First-principles data

## trigonal Au1 Cu1 Sb2(10-10) (P-3m1), 11.1 Å slab
DFT-PBEsol results
avg. NN distance rNN: 2.637 Å
slab thickness between the outermost nuclei: 9.662 Å
minimum nearest-neighbour distance: 2.593 Å

## theta-tantalum nitride(11-20) (P-6m2), 4.4 Å slab
DFT-PBEsol results
avg. NN distance rNN: 2.103 Å
slab thickness between the outermost nuclei: 2.764 Å
minimum nearest-neighbour distance: 2.060 Å